Relaxed structures from a DFT study of Mg on Ga's site near the interface of amorphous Al2O3 on amorphous InGa3Zn2O8

They can include metastable forms and reference structures, such as a clean host or a free molecule. Learned potentials proposed many of the starting structures, and made any amorphous part.

A periodic cell (Al52Ga29In10MgO158Zn20, net moment 1 μB), relaxed in r2SCAN:
270
Lattice="11 0 0 0 11 0 0 0 25.3497" pbc="T T T"
Ga 8.354 3.893 0.234
O 7.862 9.382 0.222
O 0.275 9.906 0.281
In 2.499 3.904 0.452
Zn 7.568 0.333 0.717
Zn 3.597 0.671 0.683
O 5.605 7.199 0.746
Ga 9.581 9.089 0.919
Ga 5.532 5.235 0.964
Ga 3.425 7.345 1.007
O 5.791 3.191 1.215
O 8.951 5.447 1.157
O 3.676 5.473 1.163
In 10.979 6.186 1.237
O 1.504 7.728 1.191
O 8.967 2.803 1.615
O 2.993 2.282 1.674
Zn 10.911 2.857 1.701
O 3.297 10.085 1.714
O 0.358 0.979 1.77
Zn 1.442 9.713 1.894
O 8.983 10.55 2.131
O 6.274 0.345 2.181
O 0.799 4.448 2.296
O 9.857 7.787 2.304
Ga 6.037 2.087 2.621
O 6.006 5.501 2.799
Zn 8.298 6.392 2.76
O 3.918 7.809 2.787
O 7.258 7.986 3.096
Ga 10.285 0.363 3.166
Zn 8.687 3.655 3.278
Ga 5.617 7.282 3.317
Ga 3.85 9.838 3.44
Ga 2.827 1.996 3.453
In 7.29 10.001 3.464
O 0.382 9.819 3.59
O 0.958 6.704 3.829
O 4.648 2.534 3.863
Zn 4.781 4.57 3.913
Ga 10.715 8.056 3.925
O 7.272 2.439 3.955
O 2.867 0.325 4.116
Ga 1.268 4.8 4.051
O 10.008 1.855 4.274
O 8.722 5.224 4.292
Zn 2.788 7.123 4.342
O 5.421 9.743 4.38
O 1.752 2.938 4.558
O 3.107 5.198 4.671
O 8.68 10.665 4.91
O 2.957 8.9 5.04
Zn 1.609 10.331 5.121
Ga 8.319 1.502 5.213
O 5.166 7.202 5.154
Ga 5.508 2.434 5.553
O 5.909 4.251 5.627
O 10.003 7.956 5.574
Zn 10.718 2.909 5.845
O 0.521 4.698 5.79
Ga 4.633 8.833 5.966
O 6.66 1.113 6.102
In 7.82 4.977 6.194
Zn 4.822 5.864 6.427
O 8.765 2.844 6.502
In 2.463 3.877 6.495
Zn 10.756 6.333 6.558
O 4.054 2.43 6.708
In 9.127 9.527 6.667
O 0.548 10.261 6.671
O 4.539 10.425 6.976
O 7.086 9.136 7.179
O 0.998 2.484 7.405
O 1.405 7.021 7.37
Ga 6.313 10.785 7.387
O 9.221 5.691 7.464
Zn 1.482 0.575 7.728
O 6.349 5.994 7.657
Ga 0.877 8.695 7.729
O 3.661 5.082 7.751
O 4.238 8.016 7.788
O 8.87 0.212 8.057
O 10.112 8.63 8.33
Ga 4.427 1.906 8.421
In 8.05 2.193 8.471
O 6.126 1.175 8.669
Zn 2.877 6.687 8.702
Ga 3.857 9.763 8.656
O 3.143 0.708 8.848
In 6.206 7.816 8.771
Ga 5.469 4.811 8.935
O 2.03 9.479 8.879
O 7.161 3.985 9.116
Ga 0.426 2.737 9.176
Zn 8.867 5.034 9.206
O 9.697 3.175 9.527
O 0.314 0.864 9.552
O 4.511 3.281 9.633
O 5.512 9.714 9.579
Ga 9.641 10.962 9.751
O 1.634 3.947 9.874
Ga 9.546 7.87 9.897
O 4.923 6.275 9.984
O 7.782 7.41 10.07
Zn 1.912 0.025 10.326
O 10.038 6.167 10.358
Zn 6.275 0.27 10.52
O 8.22 0.991 10.522
O 2.07 6.901 10.595
Ga 3.142 3.348 10.849
O 9.977 9.465 10.804
In 0.718 5.358 11.198
O 3.039 9.814 11.26
O 2.496 1.74 11.486
Zn 7.64 6.077 11.52
In 9.177 2.498 11.673
Ga 4.556 6.335 11.804
Ga 2.257 8.287 11.835
O 5.342 1.067 12.005
O 10.984 3.419 12.117
O 8.239 4.385 12.14
O 3.639 4.642 12.082
O 10.504 0.623 12.35
Zn 3.718 0.186 12.471
O 6.186 6.854 12.46
Ga 1.102 1.481 12.724
Ga 10.221 9.73 12.713
O 3.589 7.516 12.911
O 8.68 8.564 12.948
O 0.718 8.449 12.967
O 0.571 5.651 13.269
O 2.06 0.045 13.504
Ga 6.336 1.496 13.499
Mg 6.71 8.499 13.515
O 8.24 1.917 13.636
O 6.152 3.425 13.686
Zn 4.347 4.056 13.766
Al 7.841 4.079 13.841
Al 0.139 4.041 13.885
O 6.536 10.484 13.915
O 1.234 2.647 14.079
Al 0.699 7.123 14.202
O 9.804 10.187 14.537
O 9.511 3.982 14.626
O 7.517 5.63 14.78
Al 3.8 7.521 14.752
Ga 9.331 0.959 14.894
O 4.251 5.707 14.936
O 5.756 7.691 15.131
O 3.425 9.294 15.122
Al 2.084 10.48 15.147
O 2.125 6.824 15.161
O 5.525 1.464 15.306
O 10.342 7.316 15.289
O 3.302 3.454 15.483
Al 5.895 5.893 15.612
Al 6.413 10.969 15.578
Al 8.78 6.536 15.739
Al 1.54 2.525 15.832
O 0.839 4.309 15.784
Al 2.557 5.164 15.79
Al 10.012 9.024 15.946
O 10.528 1.915 16.027
O 0.76 9.64 16.042
O 2.337 0.959 16.075
O 8.3 8.28 16.051
O 8.048 0.366 16.152
Al 4.796 2.792 16.248
Al 9.846 3.612 16.418
O 5.826 4.23 16.506
O 5.726 9.811 16.644
Al 6.641 8.256 16.744
Al 4.076 9.303 16.787
O 9.06 5.231 16.939
O 8.129 2.929 17.006
O 4.088 7.602 17.07
O 6.799 6.428 17.172
Al 7.361 4.502 17.368
Al 8.011 1.31 17.644
O 2.614 5.309 17.556
O 4.34 2.054 17.748
O 2.96 10.209 17.682
O 1.622 2.61 17.764
Al 1.212 9.646 17.781
Al 2.756 1.046 17.935
O 10.268 9.164 18.108
O 10.412 3.523 18.214
Al 2.907 6.955 18.17
O 1.472 7.978 18.251
O 6.557 0.674 18.39
Al 1.284 4.361 18.372
Al 0.008 1.841 18.524
O 6.957 8.577 18.484
O 0.977 0.248 18.573
O 9.431 0.89 18.587
O 0.221 5.765 18.621
Al 9.556 5.097 18.973
Al 7.344 6.879 18.954
Al 10.84 7.473 18.978
O 7.599 4.825 19.097
O 9.091 6.905 19.104
Al 5.171 1.603 19.275
Al 6.444 10.088 19.408
Al 9.536 10.281 19.366
O 3.445 0.951 19.709
O 4.8 9.369 19.667
O 3.525 6.797 19.795
O 1.984 4.261 20.085
O 6.038 6.466 20.091
O 0.57 1.93 20.241
O 6.052 2.938 20.164
O 8.036 10.129 20.247
Al 1.081 0.182 20.476
Al 6.232 4.728 20.541
Al 4.984 7.847 20.646
O 2.18 9.756 20.602
O 5.762 0.487 20.67
O 9.868 4.724 20.691
O 0.267 7.521 20.701
Al 3.858 10.482 20.704
O 10.535 10.344 20.781
Al 3.023 5.51 20.859
Al 1.397 3.044 21.261
O 4.456 4.624 21.417
Al 6.65 1.832 21.513
Al 1.809 8.17 21.548
Al 0.122 5.848 21.556
O 6.337 8.602 21.616
O 3.674 8.211 21.895
Al 7.691 9.593 21.907
O 8.332 2.362 21.982
O 7.27 4.904 22.044
O 1.876 6.266 21.956
Al 8.953 4.229 22.158
O 1.093 0.439 22.276
O 2.775 2.469 22.274
O 0.493 3.99 22.405
O 3.987 10.932 22.512
Al 10.715 10.2 22.598
Al 4.212 3.418 22.693
O 9.184 9.073 22.724
O 9.852 6.043 22.784
O 7.187 0.121 22.867
O 5.703 2.482 22.87
O 0.907 8.857 23.047
Al 2.563 0.842 23.061
Al 8.531 1.384 23.476
Al 6.649 5.781 23.462
O 5.074 6.402 23.45
Al 4.285 7.923 23.497
Al 5.457 10.815 23.542
Al 9.314 7.489 23.556
O 10.027 0.492 23.886
O 9.318 3.764 23.95
Al 0.084 3.973 24.082
O 7.648 7.126 24.058
O 5.455 9.154 24.158
O 4.097 3.505 24.452
O 2.955 8.027 24.645
O 2.148 0.562 24.712
Al 5.752 2.608 24.786
O 6.689 4.591 24.839
Al 1.128 8.402 24.787
O 5.171 0.877 24.915
O 7.581 1.932 24.879
O 0.97 5.179 24.994
O 10.341 7.712 24.986
O 0.552 2.604 25.098
Al 6.644 8.207 25.085
Al 0.441 0.76 25.245

A periodic cell (Al52Ga29In10MgO158Zn20, net moment 1 μB), relaxed in HSE06:
270
Lattice="11 0 0 0 11 0 0 0 25.3497" pbc="T T T"
Ga 8.371 3.938 0.225
O 7.866 9.361 0.226
O 0.276 9.9 0.276
In 2.529 3.898 0.407
Zn 7.536 0.302 0.697
Zn 3.588 0.683 0.669
O 5.617 7.194 0.721
Ga 5.542 5.238 0.944
Ga 9.583 9.079 0.925
Ga 3.44 7.335 0.977
O 3.686 5.468 1.119
O 5.792 3.181 1.198
O 8.95 5.488 1.153
In 10.978 6.189 1.229
O 1.513 7.716 1.17
O 8.977 2.856 1.602
O 0.341 0.993 1.735
O 2.969 2.304 1.672
Zn 10.926 2.88 1.655
O 3.28 10.127 1.746
Zn 1.438 9.691 1.885
O 8.982 10.536 2.145
O 6.284 0.346 2.192
O 0.745 4.481 2.333
O 9.879 7.795 2.326
Ga 6.047 2.09 2.612
O 3.931 7.82 2.746
O 5.99 5.508 2.78
Zn 8.311 6.405 2.781
Ga 10.291 0.382 3.132
O 7.254 7.994 3.109
Zn 8.677 3.66 3.286
Ga 5.615 7.287 3.3
Ga 2.825 2.016 3.454
Ga 3.85 9.879 3.455
In 7.29 10.002 3.47
O 0.378 9.839 3.593
O 7.278 2.429 3.946
O 4.654 2.537 3.854
Zn 4.781 4.572 3.907
O 0.96 6.733 3.879
Ga 10.718 8.078 3.958
O 2.868 0.357 4.143
Ga 1.261 4.824 4.067
O 10.001 1.824 4.289
O 8.69 5.224 4.317
Zn 2.815 7.132 4.288
O 5.421 9.748 4.383
O 1.754 2.957 4.566
O 3.104 5.203 4.66
O 2.96 8.911 5.014
O 8.62 10.656 4.961
O 5.132 7.205 5.131
Zn 1.603 10.327 5.121
Ga 8.304 1.5 5.221
Ga 5.48 2.44 5.558
O 5.909 4.245 5.624
O 10.042 8.01 5.633
O 0.521 4.704 5.808
Zn 10.694 2.918 5.857
Ga 4.62 8.835 5.954
O 6.637 1.139 6.117
In 7.812 4.955 6.224
Zn 4.825 5.852 6.411
O 8.753 2.837 6.509
In 2.441 3.865 6.499
Zn 10.739 6.328 6.598
O 4.035 2.431 6.721
In 9.107 9.548 6.707
O 0.598 10.283 6.717
O 4.543 10.415 6.986
O 7.09 9.152 7.233
O 0.955 2.496 7.442
Ga 6.311 10.8 7.384
O 9.188 5.701 7.489
O 1.318 7.047 7.506
O 3.635 5.077 7.725
O 6.318 5.999 7.658
Zn 1.476 0.626 7.754
O 4.235 8.021 7.769
Ga 0.849 8.744 7.802
O 8.841 0.238 8.095
Ga 4.421 1.899 8.428
In 8.04 2.205 8.503
O 10.095 8.795 8.455
Zn 2.892 6.697 8.649
O 6.108 1.157 8.69
Ga 3.863 9.753 8.657
In 6.196 7.806 8.78
O 3.132 0.698 8.853
Ga 5.457 4.808 8.949
O 2.054 9.437 8.957
O 7.124 3.977 9.058
Ga 0.362 2.751 9.214
Zn 8.781 5.13 9.27
O 9.648 3.221 9.553
O 4.462 3.279 9.633
O 5.484 9.681 9.621
O 0.257 0.872 9.654
Ga 9.587 10.965 9.801
O 1.598 3.95 9.862
Ga 9.489 7.914 9.947
O 4.9 6.278 9.972
O 7.776 7.276 10.024
Zn 1.91 0.013 10.34
O 10.117 6.253 10.377
Zn 6.254 0.269 10.554
O 8.209 1.028 10.566
Ga 3.067 3.286 10.826
O 2.291 6.835 10.757
O 9.84 9.497 10.961
In 0.741 5.371 11.235
O 2.994 9.804 11.341
O 2.405 1.703 11.487
In 9.16 2.591 11.712
Ga 4.127 6.307 11.657
Zn 7.955 6.32 11.863
O 5.279 1.059 12.026
Ga 2.218 8.324 11.97
O 10.974 3.55 12.094
O 3.501 4.576 12.074
O 8.182 4.436 12.166
O 5.973 6.823 12.324
Zn 3.667 0.182 12.524
O 10.31 1.026 12.789
Ga 1.07 1.517 12.807
Ga 9.887 9.12 12.825
O 8.529 7.898 12.881
O 3.517 7.482 13.01
O 0.649 8.329 13.005
O 0.664 5.652 13.318
O 1.985 0.047 13.527
Ga 6.266 1.565 13.49
Mg 6.797 8.51 13.592
O 8.094 2.058 13.657
O 6.031 3.474 13.692
Al 7.792 4.012 13.847
Zn 4.228 4.059 13.773
O 6.605 10.459 13.846
Al 0.151 4.063 13.871
O 1.369 2.78 14.043
Al 0.727 7.068 14.303
O 9.711 10.029 14.42
Ga 9.454 0.939 14.591
O 9.524 4.034 14.604
O 7.472 5.59 14.761
Al 3.791 7.502 14.836
O 4.222 5.683 14.982
O 5.746 7.63 15.074
O 3.392 9.303 15.114
Al 2.04 10.48 15.168
O 5.546 1.413 15.285
O 2.126 6.818 15.284
O 10.335 7.296 15.322
O 3.311 3.435 15.534
Al 6.516 10.945 15.507
Al 5.878 5.826 15.625
Al 8.765 6.494 15.689
Al 1.512 2.522 15.822
Al 2.565 5.131 15.842
O 10.569 1.922 15.881
O 0.843 4.306 15.854
Al 9.957 9.013 15.92
O 8.159 0.358 16.026
O 8.267 8.232 16.031
O 0.691 9.669 16.04
O 2.324 0.962 16.068
Al 4.815 2.748 16.229
Al 9.858 3.584 16.378
O 5.843 4.177 16.514
O 5.758 9.793 16.554
Al 6.611 8.211 16.726
Al 4.092 9.349 16.753
O 9.044 5.211 16.917
O 8.159 2.903 16.973
O 4.102 7.637 17.03
O 6.759 6.397 17.165
Al 7.38 4.457 17.357
Al 8.076 1.26 17.538
O 2.643 5.307 17.595
O 4.364 2.003 17.725
O 2.945 10.205 17.654
O 1.624 2.59 17.776
Al 1.188 9.641 17.772
Al 2.762 1.041 17.928
Al 2.921 6.975 18.146
O 10.27 9.145 18.122
O 10.414 3.503 18.194
O 1.474 7.975 18.232
O 6.617 0.643 18.33
Al 1.277 4.355 18.344
O 9.463 0.871 18.548
Al 0.026 1.838 18.545
O 6.936 8.549 18.457
O 0.985 0.235 18.586
O 0.215 5.753 18.604
Al 7.343 6.854 18.927
Al 9.556 5.085 18.952
Al 10.836 7.461 18.959
O 7.601 4.808 19.081
O 9.087 6.886 19.083
Al 5.215 1.574 19.238
Al 6.471 10.077 19.377
Al 9.557 10.278 19.356
O 4.818 9.37 19.648
O 3.477 0.934 19.692
O 3.546 6.807 19.771
O 6.059 2.93 20.145
O 1.979 4.263 20.071
O 6.053 6.456 20.087
O 8.055 10.092 20.219
O 0.582 1.92 20.255
Al 1.087 0.17 20.477
Al 6.242 4.718 20.524
O 5.817 0.482 20.628
Al 5 7.845 20.626
O 2.186 9.746 20.595
O 9.87 4.717 20.676
O 0.272 7.514 20.68
Al 3.861 10.466 20.68
Al 3.033 5.51 20.822
O 10.537 10.348 20.781
Al 1.407 3.052 21.249
O 4.459 4.616 21.398
Al 6.668 1.834 21.486
Al 0.13 5.843 21.526
Al 1.813 8.158 21.53
O 6.339 8.602 21.605
O 1.886 6.264 21.922
O 3.683 8.208 21.875
Al 7.7 9.582 21.882
O 8.343 2.359 21.982
O 7.275 4.893 22.034
Al 8.963 4.231 22.149
O 1.105 0.415 22.274
O 2.778 2.463 22.262
O 0.501 3.994 22.393
O 4.006 10.937 22.482
Al 10.721 10.189 22.589
Al 4.227 3.4 22.663
O 9.188 9.068 22.712
O 7.2 0.107 22.847
O 5.713 2.46 22.85
O 9.87 6.046 22.765
Al 2.575 0.832 23.041
O 0.905 8.838 23.036
Al 6.656 5.779 23.444
O 5.089 6.411 23.441
Al 8.528 1.364 23.462
Al 9.33 7.487 23.54
Al 4.297 7.93 23.475
Al 5.47 10.816 23.514
O 10.032 0.483 23.87
O 9.325 3.788 23.946
O 7.662 7.12 24.033
Al 0.091 3.975 24.065
O 5.466 9.157 24.14
O 4.115 3.49 24.423
O 2.967 8.036 24.631
O 2.153 0.56 24.692
Al 5.769 2.591 24.769
O 6.7 4.596 24.832
Al 1.131 8.399 24.775
O 5.175 0.864 24.9
O 7.587 1.908 24.866
O 0.975 5.154 25.009
O 10.344 7.711 24.984
O 0.561 2.599 25.067
Al 6.653 8.196 25.055
Al 0.443 0.757 25.218

A periodic cell (Al52Ga29In10MgO158Zn20, charge -1), relaxed in HSE06:
270
Lattice="11 0 0 0 11 0 0 0 25.3497" pbc="T T T"
Ga 8.372 3.933 0.217
O 7.866 9.355 0.222
O 0.278 9.894 0.269
In 2.529 3.891 0.393
Zn 7.535 0.299 0.695
Zn 3.591 0.681 0.668
O 5.621 7.184 0.72
Ga 5.541 5.236 0.942
Ga 9.581 9.077 0.921
Ga 3.429 7.324 0.983
O 3.683 5.459 1.113
O 8.941 5.486 1.146
O 5.782 3.18 1.192
In 10.97 6.184 1.236
O 1.505 7.709 1.174
O 8.983 2.854 1.592
O 0.335 0.985 1.728
O 2.963 2.303 1.668
Zn 10.931 2.873 1.651
O 3.274 10.125 1.744
Zn 1.432 9.693 1.884
O 8.975 10.536 2.136
O 6.279 0.347 2.186
O 0.73 4.479 2.338
O 9.868 7.794 2.322
Ga 6.043 2.092 2.607
O 3.92 7.815 2.743
O 5.98 5.508 2.78
Zn 8.297 6.406 2.774
Ga 10.281 0.382 3.132
O 7.241 7.997 3.101
Zn 8.69 3.658 3.279
Ga 5.603 7.288 3.304
Ga 2.82 2.02 3.452
Ga 3.836 9.881 3.456
In 7.28 10.003 3.47
O 0.368 9.838 3.586
O 4.649 2.534 3.848
O 7.281 2.436 3.925
Zn 4.767 4.572 3.901
O 0.944 6.733 3.877
Ga 10.702 8.08 3.958
O 2.851 0.36 4.134
Ga 1.253 4.823 4.072
O 9.997 1.834 4.278
O 8.678 5.227 4.303
Zn 2.797 7.138 4.296
O 5.409 9.75 4.377
O 1.755 2.96 4.565
O 3.094 5.211 4.647
O 8.621 10.665 4.942
O 2.947 8.923 5.005
O 5.116 7.215 5.129
Zn 1.587 10.34 5.125
Ga 8.292 1.504 5.206
Ga 5.464 2.444 5.559
O 5.892 4.249 5.61
O 10.001 8.007 5.618
O 0.509 4.698 5.808
Zn 10.675 2.916 5.879
Ga 4.604 8.846 5.961
O 6.623 1.136 6.089
In 7.788 4.97 6.209
Zn 4.788 5.86 6.4
O 8.734 2.838 6.491
In 2.418 3.855 6.515
Zn 10.732 6.336 6.597
O 4.029 2.44 6.725
In 9.102 9.561 6.706
O 0.551 10.287 6.694
O 4.52 10.444 6.97
O 7.073 9.172 7.209
O 0.942 2.48 7.447
O 1.331 7.068 7.449
Ga 6.289 10.813 7.378
O 9.182 5.682 7.461
O 6.292 6.015 7.633
O 3.605 5.088 7.708
Zn 1.448 0.591 7.798
O 4.21 8.051 7.763
Ga 0.835 8.744 7.792
O 8.854 0.254 8.087
Ga 4.425 1.927 8.439
O 10.087 8.798 8.449
In 8.04 2.222 8.49
Ga 3.843 9.791 8.647
O 6.115 1.18 8.674
Zn 2.871 6.694 8.701
In 6.163 7.82 8.778
O 3.141 0.738 8.88
Ga 5.433 4.837 8.932
O 2.018 9.547 8.893
O 7.105 3.996 9.036
Ga 0.362 2.769 9.227
Zn 8.734 5.168 9.257
O 9.635 3.222 9.526
O 4.472 3.309 9.631
O 5.475 9.715 9.59
O 0.26 0.891 9.675
O 1.616 3.972 9.834
Ga 9.595 10.965 9.791
O 4.813 6.298 9.932
O 7.768 7.282 9.948
Ga 9.473 7.921 9.949
O 10.063 6.242 10.339
Zn 1.926 0.076 10.379
Zn 6.263 0.27 10.546
O 8.209 1.019 10.559
O 2.058 6.948 10.59
Ga 3.086 3.361 10.837
O 9.844 9.505 10.954
In 0.729 5.432 11.165
O 2.981 9.814 11.327
O 2.43 1.772 11.522
In 9.143 2.584 11.686
Ga 4.512 6.323 11.777
Zn 7.849 6.328 11.848
Ga 2.228 8.276 11.882
O 5.293 1.056 12.019
O 10.977 3.561 11.981
O 3.58 4.652 12.055
O 8.213 4.423 12.175
O 6.09 6.838 12.441
Zn 3.699 0.151 12.527
O 10.347 1.092 12.812
Ga 1.114 1.563 12.847
Ga 9.912 9.098 12.821
O 3.522 7.462 12.941
O 8.588 7.873 12.881
O 0.69 8.345 13.005
O 0.627 5.658 13.283
O 2.023 0.096 13.546
Ga 6.275 1.563 13.485
Mg 6.764 8.395 13.522
O 8.102 2.052 13.66
O 6.04 3.467 13.694
Al 0.061 4.067 13.696
Al 7.796 4.015 13.849
Zn 4.241 4.081 13.763
O 6.598 10.404 13.822
O 1.302 2.879 14.082
Al 0.741 7.067 14.277
O 9.745 10.041 14.404
Ga 9.472 0.945 14.591
O 9.559 4.032 14.607
O 7.505 5.565 14.803
Al 3.807 7.494 14.768
O 4.244 5.688 14.982
O 5.75 7.643 15.128
O 3.395 9.284 15.097
O 2.145 6.792 15.249
Al 2.051 10.48 15.174
O 5.56 1.394 15.271
O 10.361 7.294 15.318
O 3.324 3.436 15.52
Al 6.53 10.912 15.472
Al 5.898 5.84 15.62
Al 8.79 6.495 15.701
O 10.581 1.917 15.9
Al 1.498 2.534 15.854
Al 2.614 5.136 15.874
Al 9.969 9.011 15.893
O 8.167 0.348 16.011
O 0.699 9.67 16.045
O 2.325 0.974 16.059
O 0.899 4.296 16.135
O 8.293 8.229 16.052
Al 4.833 2.741 16.212
Al 9.893 3.586 16.393
O 5.85 4.176 16.51
O 5.769 9.809 16.568
Al 6.617 8.214 16.724
Al 4.105 9.338 16.735
O 9.072 5.207 16.928
O 8.171 2.901 16.956
O 4.133 7.651 17.082
O 6.783 6.391 17.175
Al 7.395 4.46 17.342
Al 8.092 1.256 17.522
O 2.721 5.325 17.624
O 2.952 10.205 17.628
O 4.381 1.994 17.71
O 1.637 2.541 17.822
Al 1.194 9.63 17.777
Al 2.775 1.035 17.925
O 10.287 9.129 18.144
O 10.401 3.478 18.223
Al 1.262 4.364 18.21
Al 2.954 6.989 18.175
O 1.493 7.97 18.243
O 6.639 0.648 18.337
O 9.468 0.852 18.547
O 6.952 8.552 18.456
O 0.987 0.208 18.61
Al 0.037 1.825 18.569
O 0.216 5.753 18.586
Al 7.354 6.854 18.922
Al 9.567 5.073 18.952
Al 10.846 7.453 18.959
O 7.607 4.795 19.077
O 9.093 6.877 19.103
Al 5.229 1.569 19.226
Al 6.484 10.08 19.362
Al 9.562 10.263 19.36
O 3.502 0.921 19.682
O 4.843 9.366 19.674
O 3.553 6.825 19.809
O 1.96 4.271 20.039
O 6.061 2.93 20.139
O 6.064 6.456 20.085
O 8.057 10.074 20.228
O 0.574 1.892 20.283
Al 1.083 0.148 20.49
Al 6.252 4.717 20.507
O 5.834 0.483 20.631
Al 5.01 7.838 20.647
O 2.199 9.738 20.603
O 9.876 4.709 20.68
O 0.289 7.498 20.681
Al 3.872 10.462 20.684
Al 3.025 5.491 20.802
O 10.534 10.329 20.795
Al 1.411 3.063 21.218
O 4.459 4.609 21.385
Al 6.669 1.841 21.477
Al 0.145 5.828 21.522
Al 1.83 8.141 21.531
O 6.346 8.571 21.649
O 1.901 6.249 21.93
O 3.691 8.218 21.896
Al 7.701 9.568 21.889
O 8.343 2.35 21.983
O 7.277 4.886 22.029
Al 8.965 4.227 22.144
O 2.776 2.454 22.243
O 1.109 0.382 22.29
O 0.516 3.99 22.39
O 4.014 10.941 22.485
Al 4.224 3.392 22.647
Al 10.723 10.168 22.597
O 9.19 9.055 22.722
O 5.715 2.459 22.845
O 9.884 6.036 22.766
O 7.205 0.088 22.863
Al 2.577 0.832 23.037
O 0.905 8.814 23.04
Al 6.656 5.772 23.438
O 5.088 6.401 23.45
Al 8.524 1.348 23.459
Al 9.335 7.472 23.542
Al 4.3 7.923 23.488
Al 5.474 10.808 23.518
O 10.03 0.475 23.875
O 9.328 3.786 23.94
O 7.666 7.106 24.037
Al 0.093 3.975 24.057
O 5.46 9.154 24.16
O 4.109 3.482 24.408
O 2.966 8.025 24.64
O 2.158 0.566 24.692
Al 5.769 2.592 24.76
O 6.698 4.584 24.825
Al 1.129 8.385 24.777
O 5.178 0.864 24.899
O 7.588 1.906 24.863
O 0.971 5.152 25.012
O 10.341 7.702 24.988
O 0.563 2.598 25.061
Al 6.655 8.186 25.055
Al 0.443 0.753 25.21
